Computed values

When the band of the bend of GeH bonded to three Ge (8 modes per cell) at the reacting site after the step Ge-H* + Hf(NMe2)4 → Ge-Hf(NMe2)3* + HNMe2 on (111) face of germanium with one hydrogen atom chemisorbed on each outermost atom (lateral cell size 1.2 nm²) is calculated with rev-vdW-DF2 (remark: not checked against measurements; the product may have lower forms), the per-cell infrared absorption intensity for light polarized normal to the surface is 0.1 km/mol.
We ran RPBE ΔSCF on r²SCAN+rVV10 geometries on an N atom (bonded to 2 C and Ta; N-C 1.45 Å, N-Ta 1.94 Å; one of 2 alike) of intact adsorbed Ta(NMe2)5 on bare NiSi(010), in the setting Pnma, whose b is the shortest axis (coverage 0.44 per nm²) (remark: its lab check passed, but had no case like this; the thin slab distorts; the surface is metastable, as it has a lower form; at best metastable, as a reacted form is lower; a charge-transfer final state, so the main line may lie higher) and found that its N 1s core-level binding energy (CLBE, Fermi-level reference, aligned to one measured peak) is 399.28 eV.
We ran rev-vdW-DF2 on H loss from cyclic CH(CH2CH3)CH2CH2CH2CH2* to cyclic C(CH2CH3)CH2CH2CH2CH2* and adsorbed H on Al-terminated Ni2Al3(10-11) and found that its dTS(C-H), breaking bond is 1.69 angstrom, its magnitude of the imaginary frequency at the transition state in the rigid-slab approximation is 1157 cm⁻¹, its net charge on the adsorbate at the saddle point (Bader partitioning) is -0.97 e and its ΔZPE‡ (forward) is -0.21 eV.
We ran LAK on r²SCAN geometries on a Ga atom (bonded to 4 O; 2.65 Å from the defect) at an O vacancy (charge +2; the missing O was bonded to 2 In, 1 Ga and 1 Zn; nearest metals In at 2.0 Å, Zn at 2.0 Å, In at 2.4 Å, Ga at 2.6 Å and Ga at 3.6 Å) in In-Ga-Zn oxide (amorphous, 2:3:1 metal atomic ratio) (remark: such values missed their lab check; a learned potential made the glass) and found that its C_Q (e²qQ/h) of ⁷¹Ga is 12.8 MHz.
We ran PBEsol on HSE06 geometries on As on N's site next to Cd on Ga's site in wurtzite GaN in P63mc (charge 0, spin 1/2, about Cs symmetry, nucleus: As with 3 Ga at 2.27 to 2.28 Å and 1 Cd at 2.47 Å, part of the defect and with the most spin) and found that its eQV_zz/h at the ⁷⁵As nucleus is 188 MHz and its integrated spin magnetization in the atom's Voronoi volume is 0.404 electrons.
When InAs in F-43m ([221] tensile deformation with full transverse and shear relaxation) is calculated with DFT (r2SCAN), the strain energy at 1% tensile strain is 0.7 meV atom⁻¹, the strain energy at 2.5% tensile strain is 4.6 meV atom⁻¹, the strain energy at 5% tensile strain is 18.0 meV atom⁻¹, the strain energy at 7.5% tensile strain is 39.0 meV atom⁻¹, the strain energy at 10% tensile strain is 66.5 meV atom⁻¹ and the strain energy at 12.5% tensile strain is 99.1 meV atom⁻¹.
We ran r²SCAN+rVV10 on a freestanding (001)-oriented tetragonal HfO2 (P42/nmc) thin film with a thickness of 4 cation layers (indices w.r.t. 3.6×3.6×5.2 Å cell, O swapped for 2 F on both sides, 2× per side per 25 Å²) (remark: not checked against measurements; the film left that phase as it relaxed, and what it became depends on the search) and found that its surface excess stress per side of the slab, parallel to the 5.04 Å cell axis (negative if compressive) is -0.76 N/m and its half the slab's total excess 2D stress perpendicular to the 5.04 Å lattice vector (tensile positive) is -6.59 N/m.
We ran DFT (r2SCAN) on an O atom (bonded to 3 In and 1 Zn; 3.78 Å from the defect) at an O vacancy (charge 0; the missing O was bonded to 2 In and 1 Zn; nearest metals In at 1.2 Å, In at 2.1 Å, Zn at 2.2 Å, Zn at 3.1 Å and In at 3.4 Å) in a-In-Zn-O (cation ratio In:Zn = 5:1) (remark: not checked against measurements; a learned potential made the glass; with the core hole its sign may differ) and found that its initial-state O 1s core-level shift (CLS) from the mean O binding energy in the defect-free film is -0.10 eV and its initial-state chemical shift of the O 1s XPS binding energy from the same atom's defect-free value is 0.06 eV.
When brittle cleavage parallel to the (0001) crystallographic plane of CrSi2 in P6_222 (C40-type, cleavage between two mixed Cr–Si planes spaced 2.10 Å apart) is calculated with r²SCAN+rVV10 on r²SCAN geometries (remark: not checked against measurements), the relaxed work of separation W_sep in the 1×1 surface cell (both surfaces combined) is 4.15 J/m2, the unrelaxed work of separation (both surfaces combined) is 4.36 J/m2 and the critical stress σc for rigid cleavage, estimated at the r²SCAN peak-stress opening is 38.6 GPa.
We ran HSE06 (partly with r²SCAN force constants) + T-matrix and Boltzmann transport on a fluorine atom occupying a selenium lattice site in zinc-blende ZnSe (charge state +1, off-center F, free-carrier scattering neglected, defect concentration 1×10²⁰ cm⁻³) (remark: the same calculation in r2SCAN missed its lab check on dopants that give free carriers; the defect's scattering is probably a little low) and found that its phonon thermal conductivity at 200 K is 11.9 W/mK, its phonon thermal conductivity at 400 K is 7.16 W/mK and its phonon thermal conductivity at 600 K is 5.07 W/mK.
We ran PBEsol on r²SCAN+rVV10 geometries on the 8-formula-unit perovskite SrZrO3 cell containing 1 In in place of Zr and 1 H on interstitial sites (zero-stress geometry in P1, lowest-energy atomic arrangement found, axes chosen so that apc ≤ bpc ≤ cpc) (remark: this method missed its lab check) and found that its a-axis high-frequency permittivity ε∞ is 4.58, its optical dielectric constant along the b axis is 4.58 and its optical permittivity ε∞ along c is 4.51.
We ran r²SCAN with half a core hole on an O atom (neighbours Zn at 1.87 Å (which has 4 O), Zn at 1.97 Å (4 O), Zn at 2.03 Å (4 O), In at 2.23 Å (5 O); 3.72 Å from the defect) at an O vacancy (charge +2; the missing O was bonded to 1 In and 3 Zn; nearest metals Zn at 2.0 Å, Zn at 2.0 Å, In at 2.4 Å, Zn at 2.5 Å and Zn at 2.9 Å) in amorphous In-Ga-Zn oxide (In:Ga:Zn = 1:3:6) (1 eV broadening, energy scale calibrated to ZnO's measured peak) (remark: not checked against measurements; a learned potential made the glass) and found that its O K-edge XAS peak cross-section (1st of 4 peaks) is 0.98 Mb, its absolute height of the 2nd of 4 peaks in the oxygen K-edge absorption spectrum is 0.88 Mb, its oxygen K-edge X-ray absorption cross section at peak 3 of 4 is 1.00 Mb and its oxygen K-edge X-ray absorption cross section at peak 4 of 4 is 0.54 Mb.
When an In atom (bonded to 5 O; to 6 O without the defect; 2.60 Å from the defect) at an O vacancy holding one H (charge -1; as H on metal; the missing O was bonded to 3 In; nearest metals In at 2.1 Å, In at 2.6 Å, In at 2.6 Å, Ga at 2.6 Å and Ga at 3.1 Å) in In-Ga-Zn oxide (amorphous, 2:1:3 metal atomic ratio) is calculated with HSE06 on r²SCAN geometries (remark: such values missed their lab check, which had only other elements; a learned potential made the glass; the structure isn't a minimum in HSE06; it may ionize in a larger cell; metals trap two of the electrons, and in HSE06 such forms are almost never as stable as charge +1), the ¹¹⁵In nuclear quadrupole coupling constant (C_Q) is 296 MHz.
When an O atom (neighbours Ga at 1.86 Å (which has 4 O), Ga at 1.87 Å (4 O), Ga at 1.88 Å (4 O)) in amorphous Ga-Zn oxide (Ga:Zn = 2:1) (defect-free, quenched sample 8, 1 eV broadening, energy scale calibrated to ZnO's measured peak) is calculated with r²SCAN with a full core hole (remark: not checked against measurements; a learned potential made the glass), the O K-edge XAS peak cross-section (1st of 3 peaks) is 1.22 Mb, the absolute height of the 2nd of 3 peaks in the oxygen K-edge absorption spectrum is 1.17 Mb and the oxygen K-edge X-ray absorption cross section at peak 3 of 3 is 0.42 Mb.
When acidic Si–C hydrolysis (cluster: Si(OH)3-CH3, model for: low-k SiCOH, etchant: aq. H3O⁺) (1 further explicit water, etchant at 1 mol/L, an alternative to the lowest path found, direct path with no adduct) is calculated with PBE0-D3(BJ)/SMD//B3LYP-D4 (remark: this method missed its lab check; with so few waters the barrier may be far off), the maximum Gibbs energy rise from the reactants or any minimum to a later transition state at 25 °C is 165.4 kJ mol⁻¹.
We ran hybrid DFT (HSE06) on the lithium–sodium complex (Li_Zn–Na_Zn) in wurtzite ZnO (charge -1, spin 1/2, about C1 symmetry, nucleus: O with 4 Zn at 1.95 to 1.99 Å, 3.0 Å from the atom with the most spin) and found that its ¹⁷O Fermi contact term is -2.00 MHz, its ¹⁷O dipolar hyperfine coupling T (A∥ = a_iso + 2T) is -4.49 MHz, its ¹⁷O CQ is -0.41 MHz, its asymmetry of the EFG tensor is 0.44, its integrated spin magnetization in the atom's Voronoi volume is 0.023 electrons and its p-orbital spin population in the atom's PAW sphere is 0.022 electrons.
We ran r²SCAN ΔSCF on r²SCAN+rVV10 geometries on a surface O atom (bonded to Si, and to Sb of the adsorbate; 0.4 Å below the adsorbate-free surface's top heavy atom) beside the adsorbed product of the step O-Sb(NMe2)2* + H → O-Sb(NMe2)(NMeCH2)* + H2 (earlier: Sb(NMe2)3 binds at O-H and loses NMe2 as HNMe2) on (101)-oriented α-cristobalite SiO2 with a single-silanol surface concentration of 4.9 × 10¹⁴ cm⁻² (areal coverage of 0.61 per square nanometer) (remark: its lab check passed, but had no case like this; the product may have lower forms) and found that its initial-state term of ΔEB(O 1s) relative to the substrate line is -0.37 eV.
When CH2NH* → CH2N* + H* on the Al-terminated D0₂₃ ZrAl3(110) surface is calculated with RPBE//rev-vdW-DF2, the activation barrier relative to the adsorbed reactant is 1.16 eV and the apparent activation energy relative to the gas-phase reactant is 0.08 eV.
We ran PBEsol on r²SCAN+rVV10 geometries on rutile TiO2 with 1 Y for Ti and 1 interstitial Li in 16 formula units (lowest arrangement found, stress-free, space group P1, the ideal rutile cell's axes a ≤ b) (remark: not checked against measurements; the rutile cell can't hold a distortion that may lower it) and found that its ⟨Z*aa⟩ of O is -2.88 e, its average Born effective charge of O along the b axis is -2.93 e, its Born effective charge along c averaged over all O ions is -3.56 e, its ⟨Z*aa⟩ of Li is 1.14 e, its average Born effective charge of Li along the b axis is 1.15 e and its Born effective charge along c averaged over all Li ions is 1.03 e.
We ran optB88-vdW//rev-vdW-DF2 on Si3H8* → SiH3SiHSiH3* + H* on tetragonal MoSi2(112), Si-terminated, 2.4 (CH3)3CN nm⁻² precoverage (simulation cell of 1.65 nm² in the surface plane) (remark: not checked against measurements; the layer rearranges into a higher form than its reference, and a lower one may exist) and found that its reaction energy at infinite separation of the adsorbed species is -0.82 eV.
We ran rev-vdW-DF2 on the reaction Rh(CH2CHCH2)(CO)2* → Rh(CH2CHCH2)(CO)* + CO* on Si-terminated MnP-type RhSi(011) (axes b < a < c) precovered with 3.8 CH2CHCH2 per nm² (simulation cell of 1.58 nm² in the surface plane) (remark: this method missed its lab check on clean surfaces' barriers; the layer has a lower arrangement that the search missed; the layer rearranges into a higher form than its reference, and a lower one may exist) and found that its activation barrier relative to the adsorbed reactant is 0.32 eV.
When a phosphorus interstitial defect in ordered AlSb0.75As0.25 in P-43m (chemically ordered alloy) is calculated with r²SCAN+rVV10 with HSE06 band edges (remark: a lower state may be missing; the guest may have taken a host atom's site; spin-orbit coupling matters here, and is left out; a charge may not be stable), the trap level Et − Ev (+/3+) is 0.29 eV and the trap depth Ec − Et (+/3+) is 1.13 eV.
We ran DFT (PBEsol) on rock salt AlN with Ga on 12.5% of the cation sites and Lu on 12.5% of the cation sites (stress-free, one quasi-random Al36Ga6Lu6N48 cell) (remark: the same calculation in HSE06 missed its lab check) and found that its calculated Eg (counting any defect levels) is 2.7 eV.
When the etch step CH2F2(g) → CH2F (on 1 Cu) + F (on 1 Cu), with the surface's Cu-Cu and Cu-Cu formed (CH2F2 breaking its C-F bond) on bare Cu2O(111) (1.24 nm² cell) is calculated with RPBE//r²SCAN+rVV10 (remark: not checked against measurements; the surface is metastable, as it has a lower form), the E_ads of the reactant (negative if bound) is 0.14 eV and the E(product) − E(separated reactants) is 0.91 eV.